DFT results

monoclinic ordered Hf₀.₅Zr₀.₅SnS₄ (P2/m, no. 10), m/n superlattice, m = 1, n = 1 by r2SCAN+D3(BJ) → average bond length from Zr to its 6 closest atoms 2.574 angstrom, average bond length from Hf to its 6 closest atoms 2.553 angstrom
HfZrTi2Se2Te6 (Pm), 2 + 2 superlattice by r2SCAN+D3(BJ) → average bond length from Zr to its 6 closest atoms 2.842 angstrom, average bond length from Hf to its 6 closest atoms 2.819 angstrom